Crystal & Space group & System & Functional & Remark & Result \\
\hline
InGaZnO4 & P2/m & N on O's site next to N on O's site, Ga and Zn ordered in rows, charge -1, C1 symmetry & RPBE at r²SCAN's lattice & - & ⟨d(N–Ga)⟩ (2 neighbors, defect N with the smaller minimum N–Ga distance) 1.893 Å; ⟨d(N–Ga)⟩ (2 neighbors, defect N with the larger minimum N–Ga distance) 1.894 Å \\
initially bare Si0.5Ge0.5(100), with buckled dimers (p(2×2)), after adsorbing 8.2 Br per nm² & - & 1.23 nm² cell & rev-vdW-DF2//r²SCAN+rVV10 & a rebuilt layer, which a real surface needn't reach; one random arrangement of the alloy; r2SCAN+rVV10 missed its lab check on level shifts & vacuum potential energy step change from the unmodified surface, relative to the deep-slab potential 0.75 eV \\
O vacancy filled by one H in amorphous In-Ga-Zn oxide, In:Ga:Zn atomic ratio 2:1:3 & - & charge 0, with H bonded to In at 1.90 Å, In at 2.06 Å, and 2.60 Å from the nearest O & DFT (r2SCAN) & a learned potential made the glass & net charge on H by Bader partitioning -0.47 e \\
Hf0.5Zr0.5O2:La,Si (antipolar Pbca, La = 12.5% of cations, Si = 6.25% of cations, compensating V_O = 3.12% of O sites) & - & stress-free, one quasi-random Hf13Zr13La4Si2O62 cell & DFT (LDA) & not checked against measurements & energy difference from the polar Pca2_1 phase, E − E(Pca2_1) -4.9 meV per formula unit \\
a-In–Ga–Zn–O with cation ratio In:Ga:Zn = 5:1:6 & - & In atom (bonded to 6 O; 3.15 Å from the defect) at interstitial H (charge +1; as a hydroxyl; nearest metals Zn at 2.3 Å, In at 2.4 Å, In at 2.5 Å, Zn at 2.6 Å and In at 3.0 Å) & LAK on r²SCAN geometries & such values missed their lab check, which had only other elements; a learned potential made the glass & ¹¹⁵In nuclear quadrupole coupling constant (C_Q) -148 MHz \\
cyclo[CH(O)CH2CH2CHCHCH2CH2CH] adsorbed on Rh(211) & - & - & rev-vdW-DF2 & - & d(O_ads–Rh_surf), shortest 1.94 Å; d(C_ads–Rh_surf), shortest 2.15 Å; d(H_ads–Rh_surf), shortest 1.91 Å; r(O–C) within the adsorbate 1.41 Å; longest intra-adsorbate C-C bond length 1.54 Å; r(C–H) within the adsorbate 1.15 Å \\
4H-SiC & - & Zn substituting for Si, 4H polytype, charge +1, spin 3/2, on the hexagonal site of Si, about C3v symmetry, nucleus: Si with 4 C at 1.87 to 1.88 Å, 1.87 Å from the atom with the most spin, mean of 3 alike & r²SCAN on HSE06 geometries & the isotropic part lacks core polarization & isotropic hyperfine interaction with the ²⁹Si nucleus 6.36 MHz; anisotropic HF interaction constant b for ²⁹Si (defined by A∥ = a + 2b) -0.40 MHz \\
gas-phase dissociative electron attachment e⁻ + SiMe3(O2CH) → SiMe2(O2CH)⁻ (rearranged) + CH3 & - & - & ωB97M-V//ωB97X-D3(BJ) & not checked against measurements & thermodynamic threshold energy at 0 K 2.49 eV \\